r²SCAN predicts that stephanite (Ag5S4Sb) has an electron mass (along c) of 0.24 m_e, an electron mass (along a) of 0.25 m_e and an electron mass (along b) of 0.39 m_e.

r²SCAN predicts that Pt3B (P2221) has an interband ε2 (3 eV) of 13 and an interband ε2 (5 eV) of 9.2.

As measured, Mg(NO3)2·6H2O (P21/c) has a formation enthalpy of -2611 kJ/mol for Mg(NO3)2(H2O)6, or -1.002 eV/atom (298.15 K). r2SCAN+rVV10 predicts that nitromagnesite (Mg(NO3)2·6H2O) has a formation energy of -1.06 eV per atom.

r2SCAN+rVV10 predicts that HgVO3 (P-1) has an elastic constant (C24) of -1.2 GPa, an elastic constant (C25) of -8.8 GPa, an elastic constant (C26) of 9.9 GPa, an elastic constant (C34) of -3.8 GPa, an elastic constant (C35) of -7.8 GPa and an elastic constant (C36) of 9.0 GPa.